Computed values

Crystal  Case  Method  Remark  Theoretical Ē_IB,maj − E_VBM of the lowest in-gap impurity band [eV]  Theoretical minimum energy of the lowest spin-majority impurity band in the band gap, measured from the valence band maximum [eV]  Theoretical upper edge of the lowest majority-spin in-gap impurity band above the VBM [eV]  Fractional occupation of the lowest-energy majority-spin impurity band in the gap [%]  W weight of the lowest majority-spin impurity band in the band gap [%]  Share on W's neighbours of the lowest majority-spin impurity band in the gap [%]
rutile GeO2 (P42/mnm) with W on 4.17% of the Ge sites (1.5×10²¹ cm⁻³)  periodic array of neutral dopants, at the undoped r2SCAN lattice, site symmetry mmm, no spin-orbit coupling  LAK on r2SCAN geometries  not checked against measurements; another form is close in energy, and other methods may prefer it  1.73  1.71  1.74  100  78  6